According to GW (G0W0 from PBE), Ga6P5As in Pmm2 has a calculated minimum direct band gap of 1.967 eV.

According to WC, TiVSi2 in Pmm2 has a N(E) within ~0.2 eV of EF of 0.589 states/eV per atom and a mean carrier speed at the Fermi energy of 4.451 10⁵ m/s.

According to PBEsol, BaTiO3 in Amm2 (-1.2% biaxial strain in the (001) plane) has a longest O–X distance (X = first-shell neighbor) of 1.964 Å and an out-of-plane strain normal to (001) of 0.655 %.

According to LDA, VMo2S3Se3 in P3m1 (in the NbMo2S3Se3 lattice) has a magnetization M of 0.05 μ_B/atom.

According to PBEsol, Hf3NbO8 in Amm2 (-2% uniaxial strain parallel to [010]) has a longest Hf–X distance (X = first-shell neighbor) of 2.354 Å and a ⟨ε⊥⟩ of 0.703 %.

At the PBE+U level, SrCa3Mn2O8 in P4mm shows an average volume per atom of 12.2 A^3/atom.

At the BLYP+D3(BJ) level, ordered SnS1.5Se0.5 in Cm (biaxially strained by -1.2% in the (100) plane) (remark: doubtful) shows an electron band mass of 0.32 m_0.

According to PBEsol, AlBNSb in R3m has a formation enthalpy of -0.23 eV atom⁻¹.

According to PET-OMAD-S (machine-learned potential), Ag5CdPb2 in Pmm2 has a shear modulus (VRH average) of 17.79 GPa and a polycrystalline Young's modulus (Hill) of 48.98 GPa.

According to PBE, CdB2ZrO6 in R-3 (biaxially strained by +2% in the (0001) plane) has a harmonic mean of the directional hole effective masses of 1.253 m_0, a ΔE vs. the undeformed cell of 6.817 meV per atom and an average in-plane normal stress (+ tensile, − compressive) of 5.041 GPa.

According to PBEsol, SnSiO4 in Cmmm (+1.2% biaxial strain in the (010) plane) has a ΔE vs. the undeformed cell of 6.021 meV per atom and an average in-plane normal stress (+ tensile, − compressive) of 8.186 GPa.

At the optB88-vdW level, tetragonal bismuth oxybromide in P4/nmm (+1.5% uniaxial strain parallel to [100]) (remark: doubtful) shows a harmonic mean of the directional hole effective masses of 1.307 m_0.